When Sr₄Zn₃HgAs₄ in P1 is calculated with SOGGA11, the hole mass (harmonic mean over directions) is 0.650 m_e.